HfNbCu$_{2}$Si$_{4}$ (P4mm), keeping the TiNbCu$_{2}$Si$_{4}$ lattice by GGA-PBEsol -> DOS within ~0.2 eV of E$_{F}$ 0.194 states/eV per atom
TaZrC$_{2}$ (R3m), keeping the TaNbC$_{2}$ lattice by BEEF-vdW -> DOS within ~0.2 eV of E$_{F}$ 0.443 states/eV per atom, mean Fermi speed 3.759 10⁵ m/s